First-principles data

LAK on r2SCAN geometries gives an O atom (bonded to 1 In and 2 Zn; 3.17 Å from the defect) at an O vacancy (charge 0; the missing O was bonded to 2 In and 2 Ga; nearest metals Ga at 1.7 Å, In at 1.9 Å, Ga at 2.6 Å, In at 2.7 Å and Ga at 3.6 Å) in amorphous In-Ga-Zn oxide (In:Ga:Zn = 2:3:1) (remark: such values missed their lab check; a learned potential made the glass) a NQCC C_Q for ¹⁷O of -5.01 MHz.

LAK on r2SCAN geometries predicts that an O atom (bonded to 3 In and 1 Zn at 1.96 to 2.36 Å) in amorphous oxide with a metal composition of In:Ga:Zn = 3:1:1 (melt-quench model no. 5, without defects) (remark: such values missed their lab check; a learned potential made the glass) has a NQCC C_Q for ¹⁷O of -2.10 MHz.